Simulation summary

r2SCAN predicts that amorphous Ti0.5Zr0.5O1.45N0.36 on GaN (remark: a learned potential made the glass) has an insulator density of 4.652 g cm⁻³ and an insulator ε_∞ of 5.665.